First-principles data

Formula, Case, Theory, Remark, Result
the reaction Rh(EtCp)(CO)2* → Rh(cyclo[C(CHCH3)CHCHCHCH])(CO)2* + H* on Rh(111) precovered with 10.2 O per nm², 1.57 nm² cell, harmonic transition-state theory on RPBE//rev-vdW-DF2, "the barrier may be far too high, as the path may not begin at the reactant's lowest pose; may be too fast, as any rise to the separated fragments isn't counted; the reactant is unbound in this method, so this means little", lg(k_fwd/s⁻¹) at 200 °C -4.2; lg(k_fwd/s⁻¹) at 300 °C -1.1; lg(k_fwd/s⁻¹) at 400 °C 1.1
the reaction HCHO* → CH2* + O* on Ir(111) precovered with 1.9 (MeCp) per nm², 1.61 nm² cell, harmonic transition-state theory on r²SCAN+rVV10//rev-vdW-DF2, the same calculation in rev-vdW-DF2 missed its lab check on clean surfaces' barriers, lg(k_fwd/s⁻¹) at 200 °C 2.6; lg(k_fwd/s⁻¹) at 300 °C 4.5; lg(k_fwd/s⁻¹) at 400 °C 5.7
dissociation of adsorbed N2H4 into 2 adsorbed NH2 on Mo(321) at an I precoverage of 6.3 nm⁻², 1.11 nm² of surface per periodic cell, harmonic transition-state theory on optB88-vdW//rev-vdW-DF2, "the same calculation in rev-vdW-DF2 missed its lab check on clean surfaces' barriers; the barrier may be too high, as the path starts above the reactants' lowest state", "lg(k_fwd/s⁻¹) at 200 °C 5.2; lg(k_fwd/s⁻¹) at 300 °C 6.7; lg(k_fwd/s⁻¹) at 400 °C 7.7; log10 kb (s⁻¹ per site, unit coverages) at 300 °C -17.3"
reaction Ru(C6H6)(chd)* → Ru(cyclo[CH2CHCHCHCHCH])(C6H6)* + H* on Ru(0001) precovered with 7.5 CO per nm², "1.59 nm² cell, chd: 1,3-cyclohexadiene", harmonic transition-state theory on optB88-vdW//rev-vdW-DF2, "the same calculation in rev-vdW-DF2 missed its lab check on clean surfaces' barriers; may be too fast, as any rise to the separated fragments isn't counted", lg(k_fwd/s⁻¹) at 200 °C 6.3; lg(k_fwd/s⁻¹) at 300 °C 7.6; lg(k_fwd/s⁻¹) at 400 °C 8.4